Simulation summary

Task: estimate the GGA-PBEsol result for cubic CaF2 ((001) in-plane biaxial strain of +1%).
Answer: average high-frequency dielectric constant 2.272, orientationally averaged refractive index in the long-wavelength limit 1.508 and birefringence (n_e − n_o) -0.007
In the lab, CaF2 (Fm-3m) shows a size of the birefringence of 0.0025 (evaporated film, from columnar microstructure, optic axis normal to film). In the lab, unstrained CaF2 (Fm-3m) shows an electronic permittivity of 2.05 and a refractive index of 1.43 (mean index).

Q: What does LDA give for Co2NiCu (R3m, #160) (remark: doubtful: it includes the strain energy of another functional's geometry)?
A: The formation energy per atom is 0.04 eV/atom.

Q: What does HSE06@PBE give for Hf3SnO8 (Amm2, #38)?
A: The calculated minimum direct band gap is 4.444 eV.

Q: What does MACE-MPA-0 (machine-learned potential) give for AuIn3 (P4/mmm, #123) (remark: doubtful: it relaxed to a cell whose proportions differ from the given one's by over 8%)?
A: The Hill shear modulus is 4.70 GPa, the isotropic Young's modulus in the Voigt–Reuss–Hill (VRH) scheme is 13.57 GPa, the C11 is 46.54 GPa, the C12 is 33.92 GPa, the C13 is 37.12 GPa and the C33 is 50.54 GPa.

Q: What does GGA-PBEsol give for RbCdBr3 (Pm-3m, #221) (remark: doubtful)?
A: The directional harmonic mean hole mass ⟨1/m_h*⟩⁻¹ is 1.201 m₀.

Task: estimate the GGA-PBEsol result for Nb2SiC (P4/mmm, #123) ((001) in-plane biaxial strain of +2%).
Answer: calculated band gap 0.00 eV

Q: What does r²SCAN give for Zr4Co7Ge6 (Im-3m, #229) (+0.5% axial strain in the [001] direction)?
A: The DOS near E_F (about ±0.4 eV) is 0.438 states/eV per atom, the total energy per atom referenced to zero strain is 0.259 meV/atom and the uniaxial stress (+ tensile, − compressive) is 1.184 GPa.

Task: estimate the GGA-PBE result for GeSi4C5 (P3m1, #156) (with the lattice vectors of SnSi4C5).
Answer: C33 416.4 GPa and C44 140.0 GPa

Task: estimate the GGA-PBE result for ZrSi5N8 (I-4, #82) (remark: doubtful).
Answer: electron effective mass m* 0.44 m₀

Q: What does GGA-PBE give for zinc-blende GaAs (F-43m, #216) (+1% axial strain in the [111] direction)?
A: The lowest q = 0 optical phonon frequency ν_opt (minus sign if imaginary) is 252.2 cm⁻¹.

Q: What does r²SCAN give for LaYTi2S6 (Fm-3m, #225) (remark: doubtful: it includes the strain energy of another functional's geometry)?
A: The formation energy per atom is -1.67 eV/atom.

Task: estimate the GGA-PBE result for CuMo (P4/mmm, #123).
Answer: calculated band gap 0.00 eV